Calculated properties

formula; space group; system; functional; remark; result
cubic SnCuGe; F4̄3m; -; r2SCAN meta-GGA; without LO-TO splitting; highest Γ-point phonon frequency 151 cm-1
rhombohedral rubidium dibromoiodide; R3̄m; -; DFT (PBEsol); -; "min. optical phonon freq. at Γ (imag. as negative) 45.16 cm-1; average high-frequency dielectric constant 2.840; directionally averaged long-wavelength refractive index 1.685; birefringence (ne − no) 0.595"
SrMgBiH; P4/nmm; -; SevenNet-l3i5 (machine-learned potential); -; "second-order elastic constant C44 8.03 GPa; Poisson's ratio (Hill) 0.330; aggregate compressional wave velocity VP 2.774 km/s; transverse wave speed cT in a polycrystalline solid 1.397 km/s; elastic Debye temperature θD 159.3 K"
Sr2GaPO6; Fm-3m; -; r2SCAN meta-GGA; without LO-TO splitting; highest Γ-point phonon frequency 818 cm-1
NbTiCN; R3m; -; DFT (PBEsol); without LO-TO splitting; highest Γ-point phonon frequency 668 cm-1
tetragonal Ta₂W₂Ru; I4/mmm; -; MACE-MPA-0 (machine-learned potential); -; volume 16.4 Å^3/atom
LaCu2InO4; P-3m1; -; vdW-DF-C09; -; formation energy -1.80 eV per atom
NbVO5; Ama2; +3.6% biaxial strain in the (001) plane; DFT (PBEsol); -; "min. optical phonon freq. at Γ (imag. as negative) 51.83 cm-1; average high-frequency dielectric constant 3.727; directionally averaged long-wavelength refractive index 1.931"